At the r2SCAN+rVV10 level, W3Te5O (space group Cm) shows a mean O-site bond distance (CN = 3) of 2.051 Å.
According to r2SCAN+D3(BJ), PtNiO₄ (space group C2/m, #12) has a mean O-site bond distance (CN = 3) of 1.948 Å.
At the r2SCAN meta-GGA level, AlBiO2 (space group C2/m) shows a mean O-site bond distance (CN = 3) of 1.998 Å.